DFT results

r2SCAN+rVV10 predicts that a surface Pt atom (bonded to 9 Pt, and to N of the adsorbate; 0.2 Å above the adsorbate-free surface's top heavy atom) beside intact adsorbed pyridine on bare Pt(111) surface (coverage 0.94 × 10¹⁴ cm⁻²) has a Pt-Pt bond length (min) of 2.75 angstrom, a maximum Pt–Pt bond length of 2.91 angstrom and a length of the Pt-N bond to the adsorbed species of 2.13 angstrom.